Simulation summary

- Li3VOF5 in P1, Fe substituting for V, 1 in 4: LDA+U M_tot per cell 7 μ_B, max. atomic spin moment ms 3.273 μ_B
- ilmenite-type zinc metagermanate in R-3, Pd-on-Zn substitution, on 1 of 8 sublattice sites: WC M_tot per cell 2 μ_B, max. atomic spin moment ms 1.261 μ_B
- In2AlP3 in P21, neutral P vacancy (next to 3 Al and 1 In), 24-atom cell: PBEsol (remark: doubtful) M_tot per cell 0.220 μ_B, max. atomic spin moment ms 0.029 μ_B
- In2Ga4P3As3 in P-4m2, neutral H interstitial, supercell size: 24 atoms: r²SCAN (remark: doubtful: two programs disagree under PBEsol) M_tot per cell 1 μ_B
- MgV2O4 in I41/amd, Ni-on-vanadium substitution, on 1 of 8 sublattice sites: r²SCAN (remark: doubtful: the smearing may have much effect on the result) M_tot per cell 0.494 μ_B
- wurtzite magnesium telluride, W-on-Mg substitution, on 1 of 36 sublattice sites: LDA M_tot per cell 3.996 μ_B, max. atomic spin moment ms 2.389 μ_B
- SrCa5O6 in C2/m, Bi-on-Ca substitution (site 1 of 3), on 1 of 15 sublattice sites: LDA M_tot per cell 1 μ_B, max. atomic spin moment ms 0.378 μ_B
- AgTeO3 in P21/m, As substituting for Te (6-fold site), 1 in 8: r2SCAN+D3(BJ)-ATM M_tot per cell 0.999 μ_B, max. atomic spin moment ms 0.182 μ_B